DFT results

Mercury incorporated on the silver sublattice (HgAg) (site 1 of 3) in InAg4Y3S8 (C2/m) (1/8 substitution) was studied in DFT-PBEsol (remark: doubtful), where its net spin moment of the cell equals 0.351 μB and its largest spin moment on one atom equals 0.045 μB.
Within WC, a neutral missing chlorine atom (VCl) (site 1 of 2) in Rb4HCl2Br (P2/m) (32-site supercell) is found to have a net spin moment of the cell of 1 μB and a largest spin moment on one atom of 0.131 μB.
Within r2SCAN+rVV10, silicon incorporated on the phosphorus sublattice (SiP) in MnZn2PN4 (Fmm2) (1/4 substitution) (remark: doubtful) is found to have a net spin moment of the cell of 0.312 μB and a largest spin moment on one atom of 3.448 μB.
Within r2SCAN+rVV10, a neutral B-on-N antisite in NaSr4B3N6 (Im-3m) (28-atom cell) is found to have a net spin moment of the cell of 2 μB and a largest spin moment on one atom of 0.496 μB.
Within r2SCAN+D3(BJ), iodine incorporated on the tellurium sublattice (ITe) (site 2 of 4) in MoWSe2Te2 (P3m1) (1/12 substitution) (remark: doubtful) is found to have a net spin moment of the cell of 0.250 μB and a largest spin moment on one atom of 0.042 μB.
Within DFT-PBEsol, a neutral H interstitial in K5PtAuO2 (P4/mmm) (36-atom cell) is found to have a net spin moment of the cell of 1.032 μB and a largest spin moment on one atom of 0.143 μB.
Within r2SCAN+rVV10, copper incorporated on the nickel sublattice (CuNi) in InNiZrLi (F-43m) (1/8 substitution) (remark: doubtful) is found to have a net spin moment of the cell of 0.333 μB and a largest spin moment on one atom of 0.042 μB.
Within TASK, a neutral missing aluminum atom (VAl) (site 5 of 6) in Al2O3 (alumina) (Pm) (30-site supercell) is found to have a net spin moment of the cell of 3 μB and a largest spin moment on one atom of 0.672 μB.
Within r2SCAN+D3(BJ), a neutral missing gallium atom (VGa) in GaAgGeSe4 (I-4) (56-site supercell) is found to have a net spin moment of the cell of 1 μB and a largest spin moment on one atom of 0.266 μB.
A neutral missing francium atom (VFr) in MnRbFrF6 (F-43m) (36-site supercell) was studied in DFT-PBEsol, where its net spin moment of the cell equals 11 μB and its largest spin moment on one atom equals 2.285 μB.
Within DFT-PBEsol, tantalum incorporated on the zirconium sublattice (TaZr) in BaZrO3 (barium zirconate) (Imma) (1/8 substitution) (remark: doubtful) is found to have a net spin moment of the cell of 0.117 μB and a largest spin moment on one atom of 0.015 μB.
S substituting for Cl (site 2 of 2) in RbCl (R3m) (25% S) was studied in rMGGAC, where its net spin moment of the cell equals 1.001 μB.
Within HSE12s, a neutral Ag vacancy in AgNiPtO4 (Imma) (28-atom cell) is found to have a net spin moment of the cell of 3 μB and a largest spin moment on one atom of 1.305 μB.
Within WC, a neutral O vacancy (site 5 of 5) in TaNbO5 (Cc) (28-atom cell) is found to have a net spin moment of the cell of 0.001 μB and a largest spin moment on one atom of 0.551 μB.
Germanium incorporated on the arsenic sublattice (GeAs) (next to 1 Al and 3 Ga) in Al2GaAs3 (P3m1) (1/12 substitution) was studied in DFT-r2SCAN (remark: doubtful: the moment doesn't fit the electron count, so bands are partly filled on this k-mesh), where its net spin moment of the cell equals 0.548 μB and its largest spin moment on one atom equals 0.103 μB.
Germanium incorporated on the sulfur sublattice (GeS) in chalcopyrite copper gallium sulfide (1/16 substitution) was studied in DFT-r2SCAN (remark: doubtful), where its net spin moment of the cell equals 0.222 μB and its largest spin moment on one atom equals 0.053 μB.